crystal & system & method & remark & result \\
\hline
I2 intrinsic stacking fault on (0001) in a random hcp Ru₀.₉₁₇Ta₀.₀₈₃ alloy & neglecting segregation & PBEsol on r²SCAN geometries & the same calculation in r2SCAN missed its lab check & SFE 514 mJ/m² \\
unmodified ruthenium (0001) & ordered monolayer of the thiol C11H25NS (R-SH → RS* + ½ H2, R = 11-aminoundecyl), areal density 5.29 nm⁻², 1-molecule supercell & rev-vdW-DF2 & not checked against measurements & SAM formation energy per molecule vs the unfunctionalized surface and gas-phase precursor (negative if exothermic) -3.08 eV; monolayer formation energy per unit area from the uncoated surface and the gas (negative if favourable) -16.3 eV/nm²; substrate workfunction (WF) before SAM deposition 5.35 eV \\
loss of one Cl atom from adsorbed BHCl₂ to the Ir(111) surface, leaving BHCl* and Cl* & - & harmonic transition-state theory on RPBE//rev-vdW-DF2 & - & log10 of the forward rate coefficient in s⁻¹ at 200 °C 11.0; log10 of the forward rate coefficient in s⁻¹ at 300 °C 11.4; log10 of the forward rate coefficient in s⁻¹ at 400 °C 11.6; log₁₀(k_−1/s⁻¹), reverse step, per site with θ = 1 for each reacting adsorbate, T = 300 °C 7.9; log10 of the reactive sticking coefficient at 300 °C -4.9 \\
the aqueous cleavage of the Si-N bond of Si(NH2)2F-NHSiH3 (a cluster model of silicon nitride) by water & 3 further explicit waters, in pure water, an alternative to the lowest path found, associative path & r²SCAN-D4/SMD//B3LYP-D4 & this method missed its lab check; the vibrations don't confirm a saddle; ωB97M-V's Si-N barriers are far below those from measured etch rates & Gibbs free energy barrier at 25 °C (largest rise from the reactants or any preceding minimum) 45.2 kJ/mol \\
amorphous In-Ga-Zn oxide (In:Ga:Zn = 1:1:4) & Zn atom (bonded to 4 O; 3.47 Å from the defect) at an O vacancy (charge 0; the missing O was bonded to 1 In, 1 Ga and 2 Zn; nearest metals Ga at 1.6 Å, Zn at 1.7 Å, In at 2.4 Å, Zn at 2.6 Å and Zn at 3.3 Å) & r²SCAN & such values missed their lab check; a learned potential made the glass & nuclear quadrupole coupling constant C_Q of ⁶⁷Zn 20.4 MHz; η_Q 0.79 \\
gas-phase dissociative electron attachment e⁻ + SnMeF → SnF⁻ + CH3 & - & ωB97M-V//ωB97X-D3(BJ) & not checked against measurements & thermodynamic threshold (T = 0 K) 1.37 eV \\
gas-phase reaction ZnMe2(PMe3) → ZnMe2 + PMe3 & - & a collision-limit estimate on ωB97M-V//PBE0-D3(BJ) & not checked against measurements; at the collision or kT/h limit & log₁₀ of the upper-bound high-pressure-limit rate coefficient in s⁻¹ at 200 °C 13.0 \\
Mo(110)-(2×1) with 0.5 ML of O in threefold hollow sites & reacted HexSH (split into C6H13S (on Mo) and H (on Mo)), adsorption density 0.89 nm⁻² & r²SCAN on r²SCAN+rVV10 geometries & other products may be lower & WF after adsorption 4.32 eV \\